At the r2SCAN+rVV10 level, Y2RhAl4Ge2 (space group I4/mmm) shows a ΔHf of -0.8 eV atom⁻¹.
At the r2SCAN meta-GGA level, Ni substituting for Pt in Ra2ScPtO6 (space group Fm-3m) (1 in 4) shows a degree of spin polarisation around EF of -36.35 %.
At the HSE12 level, Cu2CdIn2Se5 (space group Cm) shows a CBM effective mass of 0.09 m0.
At the CHGNet 0.3.0 (machine-learned potential) level, Mg4Al2Ta2SeN7 (space group Cc) (middle pair) shows a pair interaction energy (negative = attractive) of -0.270 eV.